Calculated properties

[DFT-r2SCAN] Zn2Ti3TaSi2 (Cmcm) (remark: doubtful: it includes the strain energy of another functional's geometry): energy relative to the Fmm2 order = -18.84 meV/atom
[PET-OMat-S (machine-learned potential)] CrWNb2N4 (Pmm2): energy relative to the Fmm2 order = 17.48 meV/atom